DFT results

rVV10 predicts that HgTeS₂ (C2/m, #12) has a highest zone-center phonon frequency of the computed cell of 319.1 cm⁻¹.
SevenNet-l3i5+D3(BJ) (machine-learned potential) gives TlHTe (P1̄, #2) a highest zone-center phonon frequency of the computed cell of 3978 cm⁻¹.
DFT-HSE06 gives La₂CoNiO₆ (R3̄, #148) a highest zone-center phonon frequency of the computed cell of 629.0 cm⁻¹, a maximum atom-resolved spin moment of 1.653 μB and an excess enthalpy over a mechanical mixture of R3̄c LaNiO₃ and R3̄c LaCoO₃ of -25.36 meV per atom.
PET-OMat-S (machine-learned potential) predicts that YRhNi2 (C2/m) has a highest zone-center phonon frequency of the computed cell of 227.9 cm⁻¹.
rVV10 predicts that boron monophosphide (P6₃/mmc, #194) has a highest zone-center phonon frequency of the computed cell of 943.0 cm⁻¹.
PET-OMat-S (machine-learned potential) gives SrZrN₂ (R3̄m, #166) a highest zone-center phonon frequency of the computed cell of 572.7 cm⁻¹.
rVV10 gives MgSnGe2O4 (I4mm) a highest zone-center phonon frequency of the computed cell of 589.1 cm⁻¹.
HISS predicts that MnZn₃O₄ (P4̄3m, #215) has a highest zone-center phonon frequency of the computed cell of 565.3 cm⁻¹, a maximum atom-resolved spin moment of 4.276 μB and an excess enthalpy over a mechanical mixture of F4̄3m ZnO and F4̄3m MnO of -6.013 meV per atom.
DFT-r2SCAN gives Na4Ca4AsP3 (P-43m) a highest zone-center phonon frequency of the computed cell of 257.1 cm⁻¹ and an excess enthalpy over a mechanical mixture of F4̄3m NaCaP and F4̄3m NaCaAs of 1.459 meV per atom.
DFT-r2SCAN predicts that NaInS₂ (P3̄m1, #164) has a highest zone-center phonon frequency of the computed cell of 291.4 cm⁻¹.
DFT-r2SCAN gives Zr₂BiAsSe₂ (Cm, #8) a highest zone-center phonon frequency of the computed cell of 240.2 cm⁻¹ and an excess enthalpy over a mechanical mixture of Immm ZrAsSe and Immm ZrBiSe of -15.60 meV per atom.
BEEF-vdW predicts that beta-Cu2HgI4 (I-42m) has a highest zone-center phonon frequency of the computed cell of 114.6 cm⁻¹.
PET-MAD-S 1.6 (machine-learned potential) predicts that Ag₂SiS₃ (Imm2, #44) has a highest zone-center phonon frequency of the computed cell of 576.7 cm⁻¹.
SG4 predicts that Ca₃CdO₄ (Cmmm, #65) has a highest zone-center phonon frequency of the computed cell of 464.6 cm⁻¹.
DFT-PBEsol predicts that Rb₃AgF₄ (Immm, #71) has a highest zone-center phonon frequency of the computed cell of 327.1 cm⁻¹.
MACE-MPA-0 (machine-learned potential) gives Si₃P₄ (Fd3̄m, #227) a highest zone-center phonon frequency of the computed cell of 445.0 cm⁻¹.
DFT-HSE06 gives CuAgIn₂S₂Se₂ (P1, #1) a highest zone-center phonon frequency of the computed cell of 312.1 cm⁻¹ and an excess enthalpy over a mechanical mixture of Cc AgInSSe and Cc CuInSSe of 5.780 meV per atom.
MACE-MPA-0 (machine-learned potential) gives CrW₃Cu₄Al₄ (I4mm, #107) a highest zone-center phonon frequency of the computed cell of 274.5 cm⁻¹ and an excess enthalpy over a mechanical mixture of P4/nmm CrCuAl and P4/nmm WCuAl of 10.94 meV per atom.
DFT-HSE06 predicts that CsRb3TeHI (Imm2) has a highest zone-center phonon frequency of the computed cell of 684.6 cm⁻¹ and an excess enthalpy over a mechanical mixture of I4mm Cs₄TeHI and I4mm Rb₄TeHI of 18.82 meV per atom.
PET-MAD-S 1.6 (machine-learned potential) predicts that CaSnPb₃S₅ (Imm2, #44) has a highest zone-center phonon frequency of the computed cell of 252.8 cm⁻¹.
rVV10 gives HfZrTiTeS₅ (P1, #1) a highest zone-center phonon frequency of the computed cell of 310.1 cm⁻¹, an excess enthalpy over a mechanical mixture of R3 HfZrTiS₆ and R3 HfZrTiTe₆ of 9.721 meV per atom and a hole conductivity effective mass (directional harmonic mean) of 0.450 m0.
PET-MAD-S 1.6 (machine-learned potential) predicts that RaMg₂SeS₂ (Immm, #71) has a highest zone-center phonon frequency of the computed cell of 319.2 cm⁻¹ and an excess enthalpy over a mechanical mixture of Immm RaMg₂S₃ and Immm RaMg₂Se₃ of 1.187 meV per atom.
rVV10 gives HfZrTiSe₅S (Cm, #8) a highest zone-center phonon frequency of the computed cell of 296.0 cm⁻¹.
DFT-r2SCAN gives TeSeO4 (Ima2) a highest zone-center phonon frequency of the computed cell of 825.3 cm⁻¹.